First-principles data

Task: estimate the MACE-MPA-0 (machine-learned potential) result for Ga2NbSbO8 (Cm).
Answer: softest optical mode frequency at q = 0 (negative if unstable) 86.72 cm-1

Q: What does PET-OMat-S (machine-learned potential) give for the tungsten molybdenum oxide WMoO6 (#123)?
A: The softest optical mode frequency at q = 0 (negative if unstable) is -319.2 cm-1.